First-principles data

1. Cu2HgGeSe2S2 [C2, No. 5], electron carriers: HSE06 + SOC highest power factor over relaxation time (300 K) 1.7 ×10¹⁰ W/(m K² s), highest power factor over relaxation time (600 K) 7.1 ×10¹⁰ W/(m K² s), highest power factor over relaxation time (900 K) 15 ×10¹⁰ W/(m K² s)